{"formula": "Ta₅NbO₉Se₃", "sg": "P31m, trigonal", "xc": "PBE+D3(BJ)", "density of states within about 0.4 eV of the Fermi level [states/eV per atom]": 0.691}
{"formula": "ordered W₀.₅Mo₀.₅S₁.₅Te₀.₅", "sg": "P3m1, trigonal", "case": "Sb at the Te position (SbTe), substitution level 1/4", "xc": "HSEsol", "theoretical widest gap near the Fermi level [eV]": 0.627, "theoretical gap between filled and empty levels [eV]": 0.000}
{"formula": "FeCoPtNi", "sg": "Cm", "xc": "TPSS", "density of states within about 0.4 eV of the Fermi level [states/eV per atom]": 0.872, "spin polarisation near the Fermi level [%]": -50.82, "largest spin moment on one atom [μB]": 2.751}
{"formula": "SnSiGe2", "sg": "R3m", "xc": "DFT-PBE", "lattice constant a [Å]": 4.173, "lattice constant c [Å]": 20.52}
{"formula": "ordered Ta₀.₅Nb₀.₅N(112̄0) surface", "sg": "P6̄m2, hexagonal", "case": "8.8 Å slab", "xc": "DFT-PBE", "density of states within about 0.2 eV of the Fermi level [states/eV per atom]": 0.472}
{"formula": "YAu₄Ag", "sg": "F4̄3m, cubic", "case": "In at the Au position (InAu), substitution level 1/16", "xc": "SCAN", "density of states within about 0.4 eV of the Fermi level [states/eV per atom]": 0.426}
{"formula": "In", "case": "(001) surface slab, around 7 Å in thickness", "xc": "DFT (LDA)", "density of states within about 0.2 eV of the Fermi level [states/eV per atom]": 0.561}
{"formula": "CuVOTe(1 0 0) surface", "sg": "P4/nmm, tetragonal", "case": "3.6 Å slab", "xc": "DFT-PBEsol", "work function [eV]": 3.9}
{"formula": "ScAl₂N₃", "sg": "P6₃mc, hexagonal", "case": "neutral Sc self-interstitial (Scᵢ), supercell size: 48 atoms, reference: pure elements", "xc": "DFT-PBEsol", "defect formation energy [eV]": 5.4}
{"formula": "ordered LiTa₀.₅Nb₀.₅O₃", "sg": "Fm3̄m, cubic", "xc": "DFT-PBE", "remark": "doubtful: it includes the strain energy of another functional's geometry", "energy of formation [eV per atom]": -2.5}
{"formula": "SnSiGe2O8", "sg": "P-1", "xc": "DFT-PBE", "mean distance from Si to its 6 nearest neighbours [Å]": 1.834}
{"formula": "Y2ScInAl8N12", "sg": "Cm", "xc": "DFT-PBE", "remark": "doubtful: it includes the strain energy of another functional's geometry", "energy of mixing from YScAl4N6 and YInAl4N6 in the Cm structure [meV/atom]": -1.531}
{"formula": "SrPdCdGa₂(1 0 0) surface", "sg": "P4/nmm, tetragonal", "case": "4.4 Å slab", "xc": "PET-OMat-S (machine-learned potential)", "surface energy [J/m²]": 0.6}
{"formula": "Sr₂Ca₂Bi₂O(1 0 0) surface", "sg": "Imm2, orthorhombic", "case": "7.2 Å slab", "xc": "DFT-PBEsol", "surface energy [J/m²]": 0.8}
{"formula": "Na₂PdC₂", "sg": "P3̄m1, trigonal", "case": "Ir at the Pd position (IrPd), substitution level 1/6", "xc": "DFT-r2SCAN", "lattice constant a [Å]": 4.458, "lattice constant c [Å]": 5.225, "mean distance from the doped site to its 2 nearest neighbours [Å]": 1.964, "change in volume per atom [%]": 0.697}
{"formula": "TaS₂", "case": "two-dimensional (2D) nanosheet", "xc": "DFT-PBE", "remark": "doubtful", "density of states within about 0.4 eV of the Fermi level [states/eV per atom]": 0.601}
{"formula": "MoReS2Te2", "sg": "Imm2", "case": "Cl substituting for S (next to 2 Mo and 1 Re), 1 in 8", "xc": "DFT-r2SCAN", "remark": "doubtful", "density of states within about 0.4 eV of the Fermi level [states/eV per atom]": 0.335}
{"formula": "CoZn₃O₄", "sg": "Pm, monoclinic", "xc": "DFT-PBEsol", "remark": "doubtful", "density of states within about 0.4 eV of the Fermi level [states/eV per atom]": 0.155}
{"formula": "MgMn6AlGa2As3", "sg": "P-6m2", "xc": "LAK", "net moment [μB per atom]": 1.1}
{"formula": "Si3C2Ge", "sg": "C2221", "case": "(110) surface, 9.1 Å film", "xc": "DFT-PBE", "theoretical band gap [eV]": 0.4}
{"formula": "Cs₃ScV₂O₈", "sg": "P3̄m1, trigonal", "case": "neutral O vacancy (Vac_O) (2-fold site), supercell size: 28 atoms, reference: pure elements", "xc": "DFT-PBE", "defect formation energy [eV]": 4.8}
{"formula": "RuCoAl₂(1 1 0) surface", "sg": "P4/mmm, tetragonal", "case": "4.1 Å slab", "xc": "DFT-PBE", "work function [eV]": 4.7}
{"formula": "ordered SnTe₀.₂₅S₀.₇₅Se", "sg": "P3m1, trigonal", "case": "two-dimensional (2D) nanosheet, 2-layer", "xc": "HSE06@PBE", "theoretical band gap [eV]": 1.2}
{"formula": "ordered PbS₀.₄Se₀.₆(1 1 0) surface", "sg": "C2/m, monoclinic", "case": "4.1 Å slab", "xc": "DFT-PBE", "mean distance to the nearest neighbour [Å]": 2.734, "distance between the film's outermost nuclei [Å]": 2.827, "shortest distance between two atoms [Å]": 2.662}